Computed values

[HSE06-D3//r²SCAN+rVV10] tBuCOOH adsorbed on hydroxylated α-Al2O3(0001), with 15.3 bridging OH per nm², 0.73 intact molecules per nm² (remark: not checked against measurements): adsorption energy (negative if bound) = -1.11 eV
[HSE06-D3//r²SCAN+rVV10] Zr(NEtMe)4 adsorbed on amorphous Si3N4 with 4.3 NH2 and 4.3 NH per nm², 0.43 intact molecules per nm² (remark: not checked against measurements; one small patch, and a learned potential made the glass; the surface is metastable, as it has a lower form; a bond of the surface opens): adsorption energy (negative if bound) = -1.78 eV
[HSE06-D3//r²SCAN+rVV10] B2H6 adsorbed on hydroxylated anatase TiO2(001) with 4.7 × 10¹⁴ terminal OH per cm², 0.78 intact molecules per nm² (remark: not checked against measurements; the real surface's reconstruction is left out): adsorption energy (negative if bound) = -0.38 eV
[r²SCAN+rVV10] H2O2 on fully dehydroxylated α-quartz SiO2(0001), closed by siloxane bridges, 0.70 intact molecules per nm² (remark: not checked against measurements): adsorption energy (negative if bound) = -0.30 eV
[r²SCAN+rVV10] Sn(NEtMe)4 adsorbed on bare Cu(111), 0.67 intact molecules per nm² (remark: this method missed its lab check; partly dissociated, with a bond stretched by over 18%; at best metastable, as a reacted form is lower in r2SCAN+rVV10): adsorption energy (negative if bound) = -2.26 eV
[rev-vdW-DF2] RuCp2 adsorbed on Mo(110), with half a layer of O in threefold hollows (2×1), 0.89 intact molecules per nm² (remark: not checked against measurements): adsorption energy (negative if bound) = -0.65 eV
[r²SCAN+rVV10] Ti(NMe2)4 adsorbed on Si0.5Ge0.5(100)-(2×1), with one Cl on each dimer atom, coverage 0.82 per nm², intact (remark: not checked against measurements; the gap nearly closes, so it's sensitive to the cell and method; one random arrangement of the alloy; at best metastable, as a reacted form is lower in r2SCAN+rVV10): adsorption energy (negative if bound) = -0.61 eV
[ωB97M-V//r²SCAN+rVV10] TaCl5 adsorbed on Si(111), with one H on each top Si atom, coverage 0.87 per nm², intact (remark: not checked against measurements): adsorption energy (negative if bound) = -0.49 eV
[r²SCAN+rVV10] SiMe4 adsorbed on Ru(0001), with a full layer of H in fcc hollows, 0.99 intact molecules per nm² (remark: not checked against measurements): adsorption energy (negative if bound) = -0.40 eV
[RPBE//rev-vdW-DF2] CH3CH2CH3 on Si-terminated tetragonal WSi2(112) (remark: the same calculation in rev-vdW-DF2 missed its lab check): adsorption energy (negative if bound) = 0.16 eV, formation energy (against CH4(g) and H2(g)) = 1.76 eV
[ωB97M-V//r²SCAN+rVV10] atomic O adsorbed on chlorinated monoclinic HfO2(-111), with 2.3 terminal Cl and 6.9 bridging Cl per nm², coverage of 0.76 nm⁻² (remark: not checked against measurements; a bond of the surface opens): adsorption energy (negative if bound) = -4.39 eV, adsorption energy (against half a free O2 molecule) = -1.71 eV
[r²SCAN+rVV10] HCl on clean In0.5Ga0.5As(110), 0.69 intact molecules per nm² (remark: this method missed its lab check; the alloy is an ordered stand-in; at best metastable, as a reacted form is lower in r2SCAN+rVV10): adsorption energy (negative if bound) = -0.53 eV
[r²SCAN+rVV10//rev-vdW-DF2] CN-precovered Ir(111) (6.8 CN per nm²) with adsorbed HCN, slab area 1.03 × 10⁻¹⁴ cm² per cell (remark: the same calculation in rev-vdW-DF2 missed its lab check on clean surfaces; the search may have missed a lower arrangement of the layer): adsorption energy (negative if bound) = -1.53 eV, change in adsorption energy from the clean surface (positive if weaker) = 0.13 eV
[rev-vdW-DF2] AlI adsorbed on the Al/Co-terminated CoAl(110) surface (remark: this method missed its lab check): adsorption energy (negative if bound) = -3.08 eV, formation energy (against Al(s), HI(g) and H2(g)) = -2.58 eV
[RPA@PBEsol//r²SCAN+rVV10] H2O adsorbed on OH-terminated 4H-SiC(0001), with one OH on each top Si atom, 1.02 intact molecules per nm² (remark: not checked against measurements; an idealized termination): adsorption energy (negative if bound) = -0.30 eV
[rev-vdW-DF2] MoF3* on Si-terminated Mo3Si(110) (remark: this method missed its lab check): adsorption energy (negative if bound) = -3.80 eV, formation energy (against Mo(s), HF(g) and H2(g)) = -2.29 eV
[optB88-vdW//rev-vdW-DF2] AlH(N(CH3)2)2 adsorbed on Al-terminated γ-TiAl(110) (remark: the same calculation in rev-vdW-DF2 missed its lab check): adsorption energy (negative if bound) = -2.86 eV, formation energy (against Al(s), CH4(g), NH3(g) and H2(g)) = 0.52 eV
[rev-vdW-DF2] SiBr2I2* on Si-terminated TaSi2(10-12) (remark: this method missed its lab check): adsorption energy (negative if bound) = -0.67 eV, formation energy (against HBr(g), SiH4(g), HI(g) and H2(g)) = -3.49 eV
[ωB97M-V//r²SCAN+rVV10] N2O/Ge(100)-(2×1)-Cl (one Cl bonded to each dimer atom), 0.78 intact molecules per nm² (remark: not checked against measurements): adsorption energy (negative if bound) = -0.39 eV
[RPBE//rev-vdW-DF2] Si2Cl6* on Si-terminated CoSi2(111) (remark: the same calculation in rev-vdW-DF2 missed its lab check): adsorption energy (negative if bound) = 0.37 eV, formation energy (against HCl(g), SiH4(g) and H2(g)) = -3.64 eV
[vdW-DF2] atomic H adsorbed on bare Co(0001), coverage 1.19 per nm² (remark: the same calculation in r2SCAN+rVV10 missed its lab check): adsorption energy (negative if bound) = -2.67 eV, adsorption energy (against half a free H2 molecule) = -0.22 eV